{"formula": "pristine (0001) facet of α-phase Al2O3", "case": "surface Al atom (bonded to 3 O, and to N of the adsorbate; 0.3 Å above the adsorbate-free surface's top heavy atom) beside intact adsorbed N2H4, at a coverage of 0.73/nm²", "xc": "r²SCAN ΔSCF on r²SCAN+rVV10 geometries", "Al 2p3/2 core-level shift with respect to the substrate line [eV]": -0.39, "Al 2p3/2 CLS in the initial-state approximation, relative to the substrate peak [eV]": -0.79, "final-state (screening) contribution to the Al 2p3/2 binding energy shift from the substrate line [eV]": 0.40}